Simulation summary

Task: estimate the HSE06 with r²SCAN's spin-orbit shift result for a bilayer with arsenene on top of SnSe.
Answer: calculated energy gap of SnSe 1.51 eV and calculated energy gap of arsenene 2.12 eV

Task: estimate the HSE06 with r²SCAN's spin-orbit shift result for WSeS on PtSeTe.
Answer: calculated energy gap of PtSeTe 1.13 eV and calculated energy gap of WSeS 1.90 eV

Task: estimate the HSE06 with r²SCAN's spin-orbit shift result for a bilayer with BiTeBr on top of CdI2.
Answer: calculated energy gap of CdI2 3.12 eV

Q: What does HSE06 with r²SCAN's spin-orbit shift give for a bilayer with SnSb2Te4 on top of ZrS3?
A: The calculated energy gap of ZrS3 is 2.01 eV and the calculated energy gap of SnSb2Te4 is 0.585 eV.

Q: What does HSE06 with r²SCAN's spin-orbit shift give for a bilayer with PbO on top of GeH?
A: The calculated energy gap of GeH is 1.95 eV and the calculated energy gap of PbO is 3.56 eV.

Q: What does HSE06 with r²SCAN's spin-orbit shift give for GeBi2Te4 on CdI2?
A: The calculated energy gap of CdI2 is 3.12 eV.

Q: What does HSE06 with r²SCAN's spin-orbit shift give for a bilayer with PtSeTe on top of WSi2N4?
A: The calculated energy gap of WSi2N4 is 2.73 eV and the calculated energy gap of PtSeTe is 1.13 eV.

Q: What does HSE06 with r²SCAN's spin-orbit shift give for a bilayer with WSSe on top of MoS2?
A: The calculated energy gap of MoS2 is 2.07 eV and the calculated energy gap of WSSe is 1.90 eV.

Task: estimate the HSE06 with r²SCAN's spin-orbit shift result for a bilayer with AlOCl on top of PtSTe.
Answer: calculated energy gap of PtSTe 1.23 eV and calculated energy gap of AlOCl 7.51 eV

Task: estimate the HSE06 with r²SCAN's spin-orbit shift result for a bilayer with MoSTe on top of HfSeS (remark: unreliable, as it has next to no gap).
Answer: calculated energy gap of HfSeS 1.41 eV and calculated energy gap of MoSTe 1.49 eV

Q: What does HSE06 with r²SCAN's spin-orbit shift give for a bilayer with InOBr on top of SnS2?
A: The calculated energy gap of SnS2 is 2.46 eV and the calculated energy gap of InOBr is 3.65 eV.

Task: estimate the HSE06 with r²SCAN's spin-orbit shift result for a bilayer with MoTeS on top of MoSeTe (remark: unreliable, as it has next to no gap).
Answer: calculated energy gap of MoSeTe 1.59 eV and calculated energy gap of MoTeS 1.49 eV

Q: What does HSE06 with r²SCAN's spin-orbit shift give for a bilayer with MoxW1−xS2 (x = 0.75) on top of HfSSe?
A: The calculated energy gap of HfSSe is 1.41 eV and the calculated energy gap of Mo0.75W0.25S2 is 2.06 eV.

Task: estimate the HSE06 with r²SCAN's spin-orbit shift result for Mo0.5W0.5S2 on SnSe2.
Answer: calculated energy gap of SnSe2 1.45 eV and calculated energy gap of Mo0.5W0.5S2 2.05 eV

Task: estimate the HSE06 with r²SCAN's spin-orbit shift result for a bilayer with LaOI on top of BiTeI.
Answer: calculated energy gap of BiTeI 1.17 eV and calculated energy gap of LaOI 4.50 eV

Q: What does HSE06 with r²SCAN's spin-orbit shift give for Ca(OH)2 on ZrSSe?
A: The calculated energy gap of ZrSSe is 1.38 eV and the calculated energy gap of Ca(OH)2 is 5.13 eV.